Calculated properties

MnSe<sub>2</sub> (Pa-3, cubic), neutral hydrogen interstitial defect, 24-atom simulation cell, Se-rich chemical potentials by r2SCAN meta-GGA (remark: not the ground state; doubtful: it includes the strain energy of another functional's geometry) -> formation energy 1.23 eV
ordered Ge<sub>0.1</sub>Si<sub>0.9</sub> (Cm, monoclinic), neutral silicon interstitial, 30-atom simulation cell, Ge-rich chemical potentials by GGA-PBE (remark: doubtful) -> formation energy 3.58 eV
ordered Li<sub>3</sub>OCl<sub>0.5</sub>Br<sub>0.5</sub> (P4/mmm, tetragonal), neutral chlorine on the bromine site, 40-site supercell, all Δμ = 0 relative to the elemental phases by GGA-PBEsol -> formation energy -0.42 eV
CuAl<sub>5</sub> (P-3m1, trigonal), neutral aluminum vacancy (site 2 of 5), 48-atom simulation cell, Al-rich chemical potentials by GGA-PBEsol (remark: doubtful) -> formation energy 0.88 eV
ordered Ta<sub>0.5</sub>Nb<sub>0.5</sub>MoAl<sub>6</sub> (Pmmm, orthorhombic), neutral aluminum vacancy (site 2 of 6), 32-site supercell, all Δμ = 0 relative to the elemental phases by PET-OMat-S (machine-learned potential) -> formation energy 1.53 eV
Pd<sub>2</sub>Si (P31m, trigonal), neutral palladium on the silicon site (site 2 of 2), 27-atom simulation cell, Pd-rich chemical potentials by PET-OMAD-S (machine-learned potential) -> formation energy 1.35 eV
In (R-3m, rhombohedral), neutral indium vacancy, 27-site supercell, all Δμ = 0 relative to the elemental phases by r2SCAN meta-GGA (remark: doubtful) -> formation energy 0.35 eV; vs observed: In (I4/mmm): vacancy formation energy 0.48 eV (monovacancy, trapping model analysis, positron annihilation)
AlBNP (P-6m2, hexagonal), neutral boron on the phosphorus site, (0001) biaxial strain ε = +1.5% (indexed on the ordered crystal's axes), 48 atoms per cell, elemental reference states by PBEsol+D3 (remark: doubtful: it includes the strain energy of another functional's geometry) -> formation energy 2.46 eV